Simulation summary

Task: estimate the r2SCAN+rVV10 result for Ag$_{2}$MgSiSe$_{4}$ (I$\bar{4}$2m).
Answer: r2SCAN Boltzmann-transport lattice thermal conductivity κ$_{l}$ along the best-conducting direction at 300 K 0.75 W/m·K

Q: What does r²SCAN give for Zr$_{2}$CBr$_{2}$ MXene (spin-orbit: if heavy)?
A: The r2SCAN square-wire resistivity ρ (w = 8 nm, T = 300 K, any SOC correction included) is 57.3 uOhm cm.

Task: estimate the r²SCAN result for CsAgIn2Te4 (P3121).
Answer: r2SCAN Boltzmann-transport lattice thermal conductivity κ$_{l}$ along the best-conducting direction at 300 K 0.57 W/m·K

Q: What does PBEsol+DMFT at 600 K with U = 10 eV and no U on the anions give for Fe$_{3}$WO$_{6}$ (P1) (u: 10.0, double counting: following, bands: pbesol, kelvin: 600, wavelength: 633)?
A: The paramagnetic gap from the DMFT optics calculation is 1.8 eV, the DMFT reflectance at 633 nm is 19 %, the α$_{DMFT}$(λ = 633 nm) is 2.4 per μm, the photon energy at which an insulator's DMFT absorption coefficient reaches 5 μm⁻¹ is 2.2 eV and the fraction of incident solar energy absorbed by the 200 nm insulating layer in DMFT is 31 %.

Task: estimate the Boltzmann equation in r2SCAN+U result for BaCr$_{2}$O$_{4}$ (Pmmn) (remark: without scattering by spins).
Answer: κ$_{L}$,max/κ$_{L}$,min at 600 K from the r²SCAN+U phonon BTE 2.64, r2SCAN+U BTE phonon thermal conductivity κ$_{ph}$ in the direction of poorest heat conduction at 600 K 3.66 W/m·K and mean phonon thermal conductivity κ$_{ph}$ at 600 K calculated using r2SCAN with a Hubbard U correction 7.50 W/m·K

Task: estimate the r²SCAN result for NaCaMgSbSe (P3m1).
Answer: computed direct gap E$_{g}$^dir 2.23 eV

Task: estimate the r2SCAN+rVV10 result for coccinite (mercury(II) iodide).
Answer: enthalpy of formation -0.33 eV atom⁻¹
When it is measured, the formation enthalpy is -105.4 kJ/mol, or -0.3641 eV/atom (α (red, tetragonal), 298.15 K).

Task: estimate the r²SCAN result for Hf$_{2}$TiPt$_{3}$Zn$_{3}$ (P6$_{3}$/mmc) (remark: the magnetic order is undecided).
Answer: net magnetization 0.00 Bohr magnetons per atom

Task: estimate the HSE result for LiZnAlSb2 (P-4m2).
Answer: cell volume per atom 24.4 Å³/atom

Q: What does GGA-PBEsol give for Ti$_{2}$V$_{5}$C$_{4}$N$_{3}$ (R$\bar{3}$m)?
A: The 300 K nanowire resistivity for a square cross section 8 nm on a side is 76.4 uOhm cm.

Q: What does BSE on r2SCAN give for Ga$_{2}$OSe$_{2}$ (Cmc2$_{1}$)?
A: The linear dichroism at the O 1s absorption edge is 3.35 Mb and the E$_{CBM}$ − E$_{peak}$ for the first O K-edge XANES peak (BSE) is -0.2 eV.

Q: What does r2SCAN+rVV10 give for PS$_{2}$ (P$\bar{3}$m1)?
A: The cell volume per atom is 18.1 Å³/atom.

Q: What does HSE give for CaGa$_{2}$P$_{2}$ (P2/m)?
A: The computed direct gap E$_{g}$^dir is 1.40 eV.

Q: What does r2SCAN+rVV10 give for a (001)-oriented La$_{2}$ZrSe$_{5}$ surface (Pnma)?
A: The specific surface energy is 0.65 J/m2.

Q: What does r2SCAN0, of the electrons alone, at long wavelengths give for Ba2Hg(BO3)2 (Pnnm)?
A: The birefringence Δn is 0.175 and the n is 1.617.

Task: estimate the r²SCAN result for Cu22OTe16 (Cm).
Answer: enthalpy of formation -0.07 eV atom⁻¹

Q: What does a model fitted to full electron-phonon transport (PBEsol, on bands fitted to HSE06's, with spin-orbit coupling) give for Ag$_{3}$GeF$_{7}$ (Cm)?
A: The peak directionally averaged thermoelectric power factor for holes, predicted by a model fit to full matrix elements is 1.0 μW/(cm K²).

Task: estimate the HSE result for Cs$_{4}$TlZr$_{7}$Ti$_{4}$Nb$_{7}$O$_{42}$ (P1).
Answer: net magnetization 0.00 Bohr magnetons per atom

Task: estimate the r2SCANh result for YAu8Sc7S16 (Pm).
Answer: cell volume per atom 21.2 Å³/atom

Q: What does r²SCAN give for Ta5W4B2 (Cmmm)?
A: The shear modulus is 139 GPa and the Young's modulus is 357 GPa.

Task: estimate the r2SCANh, of the electrons alone, at long wavelengths result for magnesium carbodiimide (MgCN$_{2}$) (R$\bar{3}$m).
Answer: birefringence Δn 0.491 and n 1.777

Q: What does r²SCAN give for β′-TaRu?
A: The ρ is 14.89 g/cm³, the decomposition energy ΔE$_{d}$ (compound minus competing phases) is 76 meV atom⁻¹, the cohesive energy is 7.48 eV atom⁻¹ and the Fermi-level density of states is 0.92 per eV per atom.
In the lab, it shows a density of 14.83 g/cm³ (L1_0).

Q: What does r2SCAN+U, with HSE06's ε∞ give for NiTa2O6 (Pbcn)?
A: The wavenumber of the highest vibrational mode at the Brillouin zone center with TO–LO splitting is 889 cm⁻¹ and the maximum principal refractive index n$_{max}$ is 2.18.

Task: estimate the r²SCAN result for a (10$\bar{1}$1)-oriented SrSnTeO$_{6}$ surface (P312) (remark: may be polar).
Answer: specific surface energy 1.06 J/m2

Q: What does HSE give for iron(IV) fluoride (FeF$_{4}$) (I4$_{1}$/a)?
A: The computed energy gap is 3.46 eV.

Q: What does r2SCAN+rVV10 give for CaMgSe$_{2}$ (R$\bar{3}$m)?
A: The cell volume per atom is 22.9 Å³/atom.

Q: What does r2SCAN+rVV10 give for N2NaO2Sc2Zr (R-3m)?
A: The polarised reflectance contrast ΔR at 633 nm is 25 points.

Q: What does r2SCAN+rVV10 give for a (105)-oriented Sm$_{3}$Bi$_{7}$ surface (Immm)?
A: The specific surface energy is 0.78 J/m2.

Q: What does HSE give for YNbN$_{2}$ (R$\bar{3}$m)?
A: The computed energy gap is 0.00 eV.

Q: What does r²SCAN give for Ni$_{5}$BeGeSi (Amm2)?
A: The ρ is 8.00 g/cm³, the cohesive energy is 4.83 eV atom⁻¹ and the Fermi-level density of states is 0.544 per eV per atom.

Q: What does HSE give for CaSi$_{2}$B$_{2}$O$_{8}$ (P$\bar{1}$)?
A: The computed direct gap E$_{g}$^dir is 8.40 eV.

Q: What does revTPSS give for GaAl4 (R-3m)?
A: The enthalpy of formation is 0.00 eV atom⁻¹.